- GeSe, Sb on the Se site (SbSe) in a sheet, 1 in 18: DFT-PBE substitution energy 1.48 eV